Within r2SCAN, non-crystalline Ge–Se–S (8 at.% Ge, 36 at.% Se and 56 at.% S) (remark: a learned potential made the glass) is found to have a static dielectric constant of 5.68.
amorphous As22Ge15Se63 was studied in r²SCAN+D3 (remark: a learned potential made the glass), where its formation energy equals -0.108 eV/atom.
amorphous Ge37Sb29Se34 was studied in r²SCAN with HSE06's shift (remark: a learned potential made the glass), where its refractive index at 1550 nm equals 4.460.
Within r2SCAN, a-Ni–P (83 at.% Ni and 17 at.% P) (remark: a learned potential made the glass) is found to have a density of 8.341 g/cm³, a mean coordination of 11.9, a mean bond length of 2.456 Å and a formation energy of -0.183 eV/atom.
Within r2SCAN, non-crystalline Hf$_{0.5}$W$_{0.27}$Ba$_{0.23}$O$_{x}$ (remark: a learned potential made the glass) is found to have a static dielectric constant of 14.1.
Within r²SCAN+rVV10, non-crystalline Si-O-N (N/(N+O) = 0.63) (remark: a learned potential made the glass) is found to have a density of 2.906 g/cm³, a Young's modulus of 198 GPa, a mean coordination of the cations of 4.05, a mean bond length of 1.710 Å and a formation energy of -1.65 eV/atom.
non-crystalline Sb–Se–S (31 at.% Sb, 63 at.% Se and 6 at.% S) was studied in r2SCAN (remark: a learned potential made the glass), where its static dielectric constant equals 22.8.
a-Co–Zr–B–P (56 at.% Co, 8 at.% Zr, 18 at.% B and 18 at.% P) was studied in r2SCAN (remark: a learned potential made the glass), where its density equals 7.377 g/cm³, its mean coordination equals 11.1, its mean bond length equals 2.438 Å and its formation energy equals -0.281 eV/atom.
Within r²SCAN with HSE06's shift, amorphous Zn52Ga36In12 oxide (remark: a learned potential made the glass) is found to have a refractive index at 633 nm of 1.998.
Within r²SCAN+rVV10, amorphous Si60H40 at 1.854 g/cm³ (remark: a learned potential made the glass) is found to have a Young's modulus of 54.0 GPa, a mean coordination of 3.99, a mean bond length of 2.345 Å, a formation energy of 0.170 eV/atom and a pressure of 1.0 GPa.
Within r²SCAN+rVV10, non-crystalline Si-Al-O-N (cation ratio Si:Al = 78:22, N/(N+O) = 0.12) (remark: a learned potential made the glass) is found to have a density of 2.476 g/cm³, a Young's modulus of 93.1 GPa, a mean coordination of the cations of 4.03, a mean bond length of 1.667 Å and a formation energy of -2.71 eV/atom.
a-Fe–Hf–Si–B (67 at.% Fe, 6 at.% Hf, 20 at.% Si and 7 at.% B) was studied in r2SCAN (remark: a learned potential made the glass), where its density equals 7.588 g/cm³, its mean coordination equals 12.1, its mean bond length equals 2.564 Å and its formation energy equals -0.106 eV/atom.
non-crystalline In–As–Se (12 at.% In, 28 at.% As and 60 at.% Se) was studied in r²SCAN with HSE06's shift (remark: a learned potential made the glass; this method failed a lab check: Tauc gap, between like materials), where its theoretical Tauc gap equals 1.39 eV.
amorphous Hf56Ta32Ti12 oxide was studied in r2SCAN (remark: a learned potential made the glass), where its static dielectric constant equals 19.9.
Within r2SCAN, amorphous La71Al20Si9 oxide (remark: a learned potential made the glass) is found to have a static dielectric constant of 20.7.
amorphous Al57Si36Y7 oxide was studied in r2SCAN (remark: a learned potential made the glass), where its static dielectric constant equals 7.23.
non-crystalline Si-Al-O-N (cation ratio Si:Al = 91:9, N/(N+O) = 0.6) was studied in r²SCAN with HSE06's shift (remark: a learned potential made the glass), where its theoretical Tauc gap equals 5.08 eV and its refractive index at 633 nm equals 1.851.
non-crystalline Si$_{0.6}$B$_{0.26}$Al$_{0.14}$O$_{x}$ was studied in r²SCAN with HSE06's shift (remark: a learned potential made the glass), where its theoretical Tauc gap equals 7.55 eV and its refractive index at 633 nm equals 1.472.
Within r²SCAN+rVV10, non-crystalline Zn$_{0.28}$Hf$_{0.14}$Te$_{0.58}$O$_{x}$ (remark: a learned potential made the glass) is found to have a density of 5.982 g/cm³, a Young's modulus of 56.8 GPa, a mean coordination of the cations of 4.37, a mean bond length of 1.991 Å and a formation energy of -1.61 eV/atom.
Within r2SCAN, non-crystalline Al-B-O-N (cation ratio Al:B = 69:31, N/(N+O) = 0.34) (remark: a learned potential made the glass) is found to have a static dielectric constant of 8.04.
non-crystalline Al$_{0.44}$Ti$_{0.33}$Si$_{0.17}$La$_{0.06}$O$_{x}$ was studied in r²SCAN+rVV10 (remark: a learned potential made the glass), where its density equals 3.532 g/cm³, its Young's modulus equals 115 GPa, its mean coordination of the cations equals 4.94, its mean bond length equals 1.894 Å and its formation energy equals -3.23 eV/atom.
Within r²SCAN with HSE06's shift, non-crystalline Hf$_{0.5}$Ti$_{0.3}$Sr$_{0.2}$O$_{x}$ (remark: a learned potential made the glass) is found to have a theoretical Tauc gap of 4.51 eV and a refractive index at 633 nm of 2.104.
Within r²SCAN+rVV10, non-crystalline HfAlBaO$_{x}$ (Hf:Al:Ba = 82:12:6) (remark: a learned potential made the glass) is found to have a density of 8.585 g/cm³, a Young's modulus of 137 GPa, a mean coordination of the cations of 6.30, a mean bond length of 2.139 Å and a formation energy of -3.66 eV/atom.
Within r²SCAN+rVV10, amorphous Zr46Si34Hf20 oxide (remark: a learned potential made the glass) is found to have a density of 5.183 g/cm³, a Young's modulus of 104 GPa, a mean coordination of the cations of 5.46, a mean bond length of 1.998 Å and a formation energy of -3.40 eV/atom.
non-crystalline Ge–Te–Se (5 at.% Ge, 62 at.% Te and 33 at.% Se) was studied in r²SCAN+rVV10 (remark: a learned potential made the glass), where its density equals 5.305 g/cm³, its Young's modulus equals 18.6 GPa, its mean coordination equals 2.29, its mean bond length equals 2.665 Å and its formation energy equals 0.0699 eV/atom.
Within r2SCAN, non-crystalline Hf-Al-Ba-O-N (cation ratio Hf:Al:Ba = 57:26:17, N/(N+O) = 0.49) (remark: a learned potential made the glass) is found to have a static dielectric constant of 16.4.
Within r2SCAN, non-crystalline Ta$_{0.35}$Te$_{0.65}$O$_{x}$ (remark: a learned potential made the glass) is found to have a static dielectric constant of 19.6.
non-crystalline Y$_{0.37}$Ti$_{0.31}$Hf$_{0.19}$Si$_{0.13}$O$_{x}$ was studied in r2SCAN (remark: a learned potential made the glass), where its static dielectric constant equals 18.0.
non-crystalline TaHfO$_{x}$ (Ta:Hf = 91:9) was studied in r²SCAN+rVV10 (remark: a learned potential made the glass), where its density equals 7.700 g/cm³, its Young's modulus equals 101 GPa, its mean coordination of the cations equals 5.70, its mean bond length equals 1.975 Å and its formation energy equals -3.08 eV/atom.
amorphous Hf33Al25La23Ti19 oxide was studied in r2SCAN (remark: a learned potential made the glass), where its static dielectric constant equals 19.2.
non-crystalline Al-Si-Hf-Zr-O-N (cation ratio Al:Si:Hf:Zr = 39:31:21:9, N/(N+O) = 0.5) was studied in r²SCAN with HSE06's shift (remark: a learned potential made the glass), where its theoretical Tauc gap equals 3.91 eV and its refractive index at 633 nm equals 2.072.
non-crystalline In$_{0.48}$Sn$_{0.25}$Ga$_{0.18}$Al$_{0.09}$O$_{x}$ was studied in r²SCAN with HSE06's shift (remark: a learned potential made the glass), where its refractive index at 633 nm equals 2.032.